Task: estimate the r2SCAN result for heavily Bi-doped Si₃Ge (P-4m2) with 2.08% substitution on the Si sublattice (7.5×10²⁰ cm⁻³) (ordered alloy, periodic array of neutral dopants, site beside 2 Si and 2 Ge, at the undoped r2SCAN lattice, a competing form, moved to the site beside 4 Si, site symmetry -42m) (remark: not checked against measurements).
Answer: energy relative to the preferred form with site symmetry mm2 0.14 eV, average Bi nearest-neighbor distance 2.632 Å and Bi displacement from the substitutional site 0.00 Å

Q: What does r2SCAN give for heavily Al-doped Si₃Ge (P-4m2) with 2.08% substitution on the Si sublattice (7.5×10²⁰ cm⁻³) (ordered alloy, periodic array of neutral dopants, site beside 2 Si and 2 Ge, at the undoped r2SCAN lattice, a competing form, moved to the site beside 4 Si, site symmetry -42m) (remark: not checked against measurements)?
A: The energy relative to the preferred form with site symmetry mm2 is 0.18 eV, the average Al nearest-neighbor distance is 2.421 Å and the Al displacement from the substitutional site is 0.00 Å.

Q: What does r2SCAN give for heavily Bi-doped Si₃Ge (P-4m2) with 0.694% substitution on the Si sublattice (2.5×10²⁰ cm⁻³) (ordered alloy, periodic array of neutral dopants, site beside 2 Si and 2 Ge, at the undoped r2SCAN lattice, a competing form, moved to the site beside 4 Si, site symmetry -42m) (remark: not checked against measurements)?
A: The energy relative to the preferred form with site symmetry mm2 is 0.13 eV, the average Bi nearest-neighbor distance is 2.630 Å and the Bi displacement from the substitutional site is 0.00 Å.